r2SCAN predicts that NbCuGa [I4/mmm] has an electron occupation of the 4p subshell per gallium atom of 2.5 and an occupied Ga 4p band center relative to the Fermi level of -2.99 eV.

r2SCAN gives Sc4Co5Al [No. 123] a ⟨q_Bader⟩(Sc) of 1.43 e, a ⟨q_Bader⟩(Co) of -1.43 e and a ⟨q_Bader⟩(Al) of 1.44 e.

r2SCAN shifted to the HSE06 gap predicts that CsLuNb6Cl18 [No. 163] has an index of refraction at 589 nm for light polarized perpendicular to the c-axis of 1.97 and a refractive index for 589 nm light polarised parallel to the c-axis of 1.98.

r2SCAN gives Cs2RbYF6 [Fm-3m] a formation energy per atom of -3.57 eV per atom.